SiCl4 adsorbed on bare NiO(100), coverage 0.73 per nm², intact; r2SCAN+rVV10 (remark: no Hubbard U); shortest Cl_ads–Ni_surf bond distance: 2.46 Å; shortest Si_ads–O_surf bond distance: 1.65 Å; largest-magnitude change in Si-Cl bond length on adsorption (signed): 0.163 Å
BCl<sub>3</sub> adsorbate on the clean (111) surface of nickel, coverage 1.20 × 10¹⁴ cm⁻², molecular state; rev-vdW-DF2 (remark: at best metastable, as a reacted form is lower in r2SCAN+rVV10); shortest Cl_ads–Ni_surf bond distance: 2.32 Å
SiHCl<sub>3</sub>* on the Ni-terminated δ-Ni<sub>2</sub>Si(100) surface (axes b < a < c); rev-vdW-DF2 (remark: some starts fell apart, so it may be short-lived); smallest bond length between Cl of the adsorbate and Ni of the surface: 2.27 Å; smallest bond length between Si of the adsorbate and Ni of the surface: 2.19 Å; smallest bond length between H of the adsorbate and Ni of the surface: 1.50 Å; d<sub>max</sub>(Cl-Si) within the adsorbate: 2.21 Å; length of the Si–H bond in the adsorbed state: 1.90 Å